- RuSi in No. 225, under an applied pressure of 4.5 GPa: DFT-PBEsol (remark: doubtful: it includes the strain energy of another functional's geometry) enthalpy relative to the P213 structure 777.4 meV/atom